Simulation summary

r2SCAN0 run on Ca6HfS8 (#225), V_{Ca}^0, 30 atoms/cell finished: calculated ε(lowest unoccupied) − ε(highest occupied) = 0.000 eV
r2SCAN+D3(BJ) run on AsP3 (Cm) finished: calculated ε(lowest unoccupied) − ε(highest occupied) = 0.000 eV
HSE06 run on In3PAs2 (#6), Fe_{In} (site 3 of 6), doped with 16.7% iron (remark: doubtful: the moment doesn't fit the electron count, so bands are partly filled on this k-mesh) finished: calculated ε(lowest unoccupied) − ε(highest occupied) = 0.000 eV, cell spin magnetic moment = 3.672 μ_B, maximum spin magnetic moment on a single atom = 3.456 μ_B
PBEsol run on Sr3MnN3 (#63) finished: calculated ε(lowest unoccupied) − ε(highest occupied) = 0.000 eV
HISS run on In3GaTe3S (#8) (remark: doubtful) finished: calculated ε(lowest unoccupied) − ε(highest occupied) = 0.047 eV
PBEsol run on Cu2ZnSnS4 (I-42m), Mn substituting for Cu, 25% Mn (remark: doubtful: the moment doesn't fit the electron count, so bands are partly filled on this k-mesh) finished: calculated ε(lowest unoccupied) − ε(highest occupied) = 0.000 eV
LC-ωPBE run on 2H-tungsten ditelluride (#194), Ru_{W}, doped with 25% ruthenium finished: calculated ε(lowest unoccupied) − ε(highest occupied) = 0.000 eV
HSE06 run on Hg5ZnSeTe5 (#1), Br_{Te} (site 2 of 5), 1-in-15 replacement finished: calculated ε(lowest unoccupied) − ε(highest occupied) = 0.000 eV